- Ba$_{2}$AsNbO$_{6}$ (space group No. 123): revTPSS theoretical energy band gap 0.00 eV
- Al$_{3}$Ta$_{3}$N$_{8}$ (space group No. 6), ε$_{biax}$ = +0.75% in the (001) plane: PBEsol CBM effective mass 0.98 mₑ